InGaZnO4 (amorphous, quench rate = 270 K/ps), Ga atom (neighbours O at 1.88, 1.88, 1.97 and 2.02 Å; H at 1.79 Å; nearest metal Zn at 2.94 Å; 1.53 Å from the defect) at an O vacancy holding one H (charge +1; as H on metal; the missing O was bonded to 2 In and 1 Ga; nearest metals Ga at 1.5 Å, In at 2.2 Å, In at 2.7 Å, Ga at 3.5 Å and Ga at 3.6 Å)
functional: r²SCAN ΔSCF
remark: not checked against measurements; a learned potential made the glass; without the cell's charged background, about 0.2 eV higher per unit of positive charge
XPS chemical shift ΔEb of the Ga 2p level relative to its mean in the defect-free film: 0.29 eV